DFT results

## Si dangling bond back-bonded to two N and one O near the Si₂N₂O/Si(001) interface, 3.5 Å into the amorphous Si2N2O from interface 1, total charge 0, reaction: Si• + HCl → Si-Cl + H
HISS results
remark: one path at one site in one model; an end point may not be fully relaxed; not checked against measurements
total-energy change from separated reactants to separated products: 0.87 eV

## a Si dangling bond (backed by two Si and one O) near the interface of SiO2 on Si(001), 1.2 Å into the Si from interface 1, total charge 0, reaction: Si• + HCl → Si-Cl + H
r2SCAN+rVV10 results
remark: one path at one site in one model; the released atom ends up bonded, not free; an end point may not be fully relaxed; not checked against measurements
total-energy change from separated reactants to separated products: -0.01 eV

## Ga dangling bond backed by two As atoms and one O atom near the Al₂O₃ interface with the cation-terminated (001) face of In₀.₅Ga₀.₅As, 0.5 Å into the In0.5Ga0.5As from interface 2, the lower cation-terminated (001) face of In0.5Ga0.5As against Al2O3, total charge 0, reaction: among the atoms of Ga• + HF, a step that breaks In-As, In-F, Al-O and O-H and forms Ga-F, In-H and Al-F
DFT-HSE06 results
remark: one path at one site in one model; not checked against measurements
total-energy change from separated reactants to separated products: 0.57 eV

## dangling bond on an N atom bonded to two Si, near the Si₃N₄–Si(001) interface, 3.0 Å into the amorphous Si3N4 from interface 1, total charge 0, reaction: N• + H2 → N-H + H
DFT-HSE06 results
remark: one path at one site in one model; the released atom ends up bonded, not free; an end point may not be fully relaxed; not checked against measurements
total-energy change from separated reactants to separated products: -0.17 eV

## Ga dangling bond back-bonded to three N atoms near the interface of Si₃N₄ on the polar faces of Al₀.₂₅Ga₀.₇₅N, 0.6 Å into the Al0.25Ga0.75N from interface 1, the metal face, (0001), of Al0.25Ga0.75N against Si3N4, total charge 0, reaction: among the atoms of Ga• + HF, a step that breaks Al-H and N-H and forms H-H
DFT-HSE06 results
remark: one path at one site in one model; a carrier stays in the bands, so the reacting atoms have another charge; not checked against measurements
total-energy change from separated reactants to separated products: -0.19 eV

## Si dangling bond with one Ge, one O and one Si neighbour near the interface of HfO₂/SiO₂ on (001)-oriented Si₀.₇₅Ge₀.₂₅ strained to Si, 0.6 Å into the Si0.75Ge0.25 from interface 1, the upper (001) face of Si0.75Ge0.25 against SiO2, total charge 0, reaction: Si• + HCl → Si-Cl + H
HISS results
remark: one path at one site in one model; the released atom ends up bonded, not free; an end point may not be fully relaxed; not checked against measurements
total-energy change from separated reactants to separated products: 0.65 eV

## In dangling bond with two P and one O back bonds near the interface between Al₂O₃ and In-terminated InP(001), 0.4 Å into the InP from interface 2, the lower cation-terminated (001) face of InP against Al2O3, total charge 0, reaction: In• + H2 → In-H + H
DFT-r2SCAN results
remark: one path at one site in one model; the released atom ends up bonded, not free; may include a change elsewhere in the stack; not checked against measurements
total-energy change from separated reactants to separated products: 1.97 eV

## Ga dangling bond with two As and one O back-bond near the Al₂O₃/Ga-terminated GaAs(001) interface, 0.5 Å into the GaAs from interface 2, the lower cation-terminated (001) face of GaAs against Al2O3, total charge 0, reaction: among the atoms of Ga• + HCl, a step that breaks Ga-As, O-Al, O-Al and O-H and forms Ga-H, Al-O and O-Al
RPBE results
remark: one path at one site in one model; an end point may not be fully relaxed; may include a change elsewhere in the stack; not checked against measurements
total-energy change from separated reactants to separated products: 1.61 eV

## Ge_2O≡Ge dangling bond near the Ge(001)/HfO₂ interface, 0.4 Å into the Ge from interface 2, the lower (001) face of Ge against HfO2, total charge 0, reaction: Ge• + H2 → Ge-H + H
DFT-r2SCAN results
remark: one path at one site in one model; the released atom ends up bonded, not free; not checked against measurements
total-energy change from separated reactants to separated products: 1.62 eV